Calculated properties

Q: What does DFT-LDA give for Zr-substituted perovskite BaTiO₃ (4 Zr on Ti sites per 8 formula units) (1 SQS cell, stress = 0) (remark: not checked against measurements)?
A: The E − 0.5 E(perovskite BaTiO₃) − 0.5 E(perovskite BaZrO₃) is 51.1 meV per formula unit.